DFT results

SrCaNI (P6̄m2, No. 187)
functional: r²SCAN
a-axis lattice constant: 3.906 Å
length of lattice vector c: 15.03 Å

Fe₄Ni₅ (Immm, No. 71)
functional: PBEsol
a-axis lattice constant: 2.522 Å
cell length b: 8.803 Å
length of lattice vector c: 8.810 Å
mass density: 8.775 g cm⁻³
average nearest-neighbor distance: 2.410 Å
separation of the closest pair of atoms: 2.345 Å